Calculated properties

Task: estimate the LDA result for TlCl₂Br (space group Cm, no. 8) (remark: doubtful).
Answer: directionally averaged hole effective mass (harmonic mean) 1.988 m_e

Q: What does r2SCAN give for YAsO₄ (space group P6₂22, no. 180) (remark: doubtful)?
A: The directionally averaged hole effective mass (harmonic mean) is 3.674 m_e.